Crystal & Symmetry & Functional & Total magnetic moment per atom [μ_B/atom] \\
\hline
tetragonal Fe$_2$MoAl & P4/mmm & r2SCAN & 0.00 \\
tetragonal MnCu$_5$In$_2$ & P4/mmm & r2SCAN & 0.00 \\
tetragonal Ce$_2$Th$_3$O$_9$ & I$\bar{4}$m2 & r2SCAN+U & 0.14 \\
orthorhombic LaY$_2$Ni & Cmcm & r2SCAN & 0.24 \\
orthorhombic Mn$_5$Fe$_5$Si$_6$ & Amm2 & r2SCAN & 1.48 \\
rhombohedral HfNb$_2$Fe$_9$ & R$\bar{3}$m & r2SCAN & 1.54 \\
orthorhombic RaLaEuZnO$_5$ & Fmmm & r2SCAN & 0.67 \\
orthorhombic MnSO$_3$·3H$_2$O & P2$_1$2$_1$2$_1$ & r2SCAN+U+rVV10 & 0.00 \\
orthorhombic Ba$_2$Ac$_2$Fe$_4$O$_{11}$ & Cmmm & r2SCAN+U & 0.00 \\
Cr5Os & P4/mmm & r2SCAN & 0.29 \\
Ag2CoV2Se6 & C2/m & r2SCAN & 0.27 \\
Bi2CuIrO8 & Cmmm & r2SCAN+U & 0.18 \\
rhombohedral LiMoO$_2$ & R$\bar{3}$m & r2SCAN+U & 0.00 \\
tetragonal Sr$_2$Cr$_3$As$_2$O$_2$ & I4/mmm & r2SCAN & 0.00 \\
monoclinic Cs$_2$(O$_2$)Br & C2/m & r2SCAN+rVV10 & 0.00 \\
hexagonal ordered NpBr$_{1.5}$Cl$_{1.5}$ & P$\bar{6}$ & r2SCAN+rVV10 & 0.00 \\
tetragonal TiFe$_4$Al$_8$ & I4/mmm & r2SCAN & 0.45 \\
orthorhombic YTiS$_3$ & Pnma & r2SCAN & 0.20 \\
trigonal NaLiNpBr$_6$ & P$\bar{3}$1c & r2SCAN+U & 0.33 \\
Ni5CuGa2 & Pbam & r2SCAN & 0.10 \\
triclinic C$_{20}$H$_{16}$FeN$_6$O$_{10}$ & P$\bar{1}$ & r2SCAN+rVV10 & 0.08 \\
monoclinic Tl$_2$Pa$_3$Se$_8$ & C2/m & r2SCAN+rVV10 & 0.08 \\
trigonal NaCaNpCl$_6$ & P$\bar{3}$1c & r2SCAN+rVV10 & 0.44 \\
triclinic TiNbO$_4$ & P$\bar{1}$ & r2SCAN+U & 0.00 \\
tetragonal Ti$_5$Fe$_4$Au & P4/mmm & r2SCAN & 0.00 \\
orthorhombic TiNb$_6$V & Cmmm & r2SCAN & 0.05 \\
monoclinic copper germanate (CuGeO$_3$) & C2/m & r2SCAN+U+rVV10 & 0.00 \\
orthorhombic YFe$_5$Al & Pnma & r2SCAN & 1.66 \\
HfMo2Mn9 & Cm & r2SCAN & 0.33 \\
VRuAs & Pnma & r2SCAN & 0.00 \\
Na2FeNiAs2 & P-4m2 & r2SCAN & 0.00 \\
monoclinic K$_2$Cu$_3$InF$_{12}$ & C2/m & r2SCAN & 0.00 \\